Within hybrid DFT (HSE06), MnPd9Au2 (P4/mmm) is found to have a near-Fermi-level density of states (DOS, window half-width ≈ 0.4 eV) of 0.513 states/eV per atom and a max. atomic spin moment m_s of 4.454 Bohr magnetons.